Calculated properties

According to r2SCAN+rVV10, CsLi<sub>2</sub>P (space group Pmmn) has a density-of-states mass of conduction electrons of 0.34 m_0, a 300 K effective density of conduction-band states N<sub>C</sub> of 4.9e+18 cm^-3, an energy separation to the next conduction band of 0.28 eV, an effective mass of holes of 0.70 m_0, a density of states effective mass of holes of 1.7 m_0 and an effective valence band density of states (300 K) of 5.6e+19 cm^-3.
At the r2SCAN level, Sr<sub>2</sub>PaVS<sub>6</sub> (space group P2<sub>1</sub>/c) shows a density-of-states mass of conduction electrons of 7.8 m_0, a 300 K effective density of conduction-band states N<sub>C</sub> of 5.4e+20 cm^-3, a separation between the lowest conduction band and the next one of the same spin of 0.00 eV, a spin splitting between the conduction band edges of 0.78 eV, an effective mass of holes of 2.5 m_0 and a density of states effective mass of holes of 2.8 m_0.